formula & space group & functional & remark & formation energy [eV per atom] \\
\hline
Zn4NiAuGa2 & P4/mmm & PBEsol & - & -0.1 \\
CaMgTl2Al & I-4m2 & optB88-vdW & - & -0.1 \\
Mn7Ru & Im-3m & PBEsol & - & 0.2 \\
WAg12 & Im-3 & LDA & doubtful: it includes the strain energy of another functional's geometry & 0.3 \\
Fr2AgF6 & Fm-3m & PET-MAD-S 1.6 (machine-learned potential) & - & -2.1 \\
ZnGaSbS & R3m & LDA & doubtful: it includes the strain energy of another functional's geometry & -0.4 \\
Hf3Si4C7 & R3m & SevenNet-0 (machine-learned potential) & - & -0.2 \\
C2H10N2OTe3W & P21/c & rSCAN & doubtful: it includes the strain energy of another functional's geometry & -0.3 \\
TiMo2TaS8 & P-6m2 & rev-vdW-DF2 & - & -1.1 \\
La4Zn2Al & R-3m & MACE-MPA-0 (machine-learned potential) & - & -0.2 \\
CrB3 & R-3m & PET-OMat-S (machine-learned potential) & - & -0.3 \\
Au3Ag4 & I4/mmm & PBEsol & - & 0.0 \\
Hf2FeIn & P4/mmm & PET-OMat-S (machine-learned potential) & - & -0.2 \\
YGaSiGe & P4/mmm & HSE06 & - & -0.4 \\
CuTi2Te4 & C2/m & PBEsol & - & -0.6 \\
CrIr2Ge & Fm-3m & RPA@PBEsol & doubtful: it includes the strain energy of another functional's geometry & -0.1 \\
Nb8Fe & I4/mmm & PET-OMat-S (machine-learned potential) & - & 0.0 \\
BaBi2Al2O7 & R32 & r2SCAN-L & - & -2.4 \\
Ga5N2Sb3 & R3m & PET-OMat-S (machine-learned potential) & - & 0.2 \\
Mo3Se2S2 & C2/m & rSCAN & doubtful: it includes the strain energy of another functional's geometry & -0.6 \\
ZrTaAu8 & Cmmm & r2SCAN-L & doubtful: it includes the strain energy of another functional's geometry & -0.1 \\
Si4CSn2Ge & P1 & LAK & doubtful: it includes the strain energy of another functional's geometry & 0.5 \\
TiCoCuIr & F-43m & PBEsol & - & -0.2 \\
Ir4CuZnGa2 & P4/mmm & PBEsol & - & -0.2 \\
YAgSe2 & C2/m & PBEsol & - & -1.2 \\
Cu4Al3 & Immm & optPBE-vdW & doubtful: it includes the strain energy of another functional's geometry & -0.1 \\
AuCd5 & P21/m & PET-OMAD-S (machine-learned potential) & doubtful: it relaxed to a cell whose proportions differ from the given one's by over 8% & -0.1 \\
SrPdFeAl5 & Imm2 & PET-OMat-S (machine-learned potential) & - & -0.4 \\
Cs2TeCl4I2 & I4/m & PET-OMat-S (machine-learned potential) & - & -1.3 \\
Hf2O & P-3m1 & HSE06 & - & -1.8 \\
Y3CoC4 & C2/m & HSE06 & - & -0.3 \\
CaLaPd2Pb2 & P-3m1 & MACE-MPA-0 (machine-learned potential) & - & -0.6 \\